(001)-oriented CoGa5 surface (I4/mcm, #140), terminated by Ga over 2 Ga and, on the other side, terminated by 2 Ga over Co by r²SCAN => surface energy γ̄ (mean of top and bottom surfaces) 1.17 J/m^2, isotropic part of the mean tensile surface stress 2.6 N/m
(010)-oriented Cu3PSSe3 surface (Cm, #8), terminated by a half layer of CuSe over CuSe and, on the other side, terminated by a half layer of CuSe over CuPSeS by r²SCAN => surface energy γ̄ (mean of top and bottom surfaces) 0.40 J/m^2, isotropic part of the mean tensile surface stress 0.8 N/m
(001)-oriented BiNbO6Ti surface (P1, #1), terminated by a half layer of Bi over O and O by r²SCAN => surface energy γ̄ (mean of top and bottom surfaces) 0.83 J/m^2, isotropic part of the mean tensile surface stress 0.4 N/m
(100)-oriented AsGaPd5 surface (P4/mmm, #123), terminated by Pd3As over Pd2Ga and, on the other side, terminated by Pd2Ga over Pd3As by r²SCAN => surface energy γ̄ (mean of top and bottom surfaces) 1.34 J/m^2, isotropic part of the mean tensile surface stress 1.2 N/m
(100)-oriented MnNbP surface (Pnma, #62), terminated by Nb over Nb and, on the other side, terminated by Mn over P by r²SCAN => surface energy γ̄ (mean of top and bottom surfaces) 2.26 J/m^2, isotropic part of the mean tensile surface stress 1.3 N/m
(001)-oriented Se5Sn surface (C2/m, #12), terminated by Se over Se and Se and, on the other side, terminated by Se over Sn by r2SCAN+rVV10 => surface energy γ̄ (mean of top and bottom surfaces) 0.27 J/m^2, energy of occupied surface states above the valence band maximum 0.41 eV, isotropic part of the mean tensile surface stress -1.4 N/m
(10-10)-oriented Ga3PtSr2 surface (P-6m2, #187), terminated by 2 Sr over PtGa and, on the other side, terminated by 2 Ga over PtGa by r²SCAN => surface energy γ̄ (mean of top and bottom surfaces) 1.05 J/m^2, isotropic part of the mean tensile surface stress 1.2 N/m
(210)-oriented zinc-blende magnesium sulfide surface, terminated by a half layer of Mg over S by r²SCAN => surface energy γ̄ (mean of top and bottom surfaces) 0.93 J/m^2, energy of occupied surface states above the valence band maximum 0.73 eV, E_CBM − E_SS (lowest unoccupied surface state) 0.18 eV, isotropic part of the mean tensile surface stress 0.4 N/m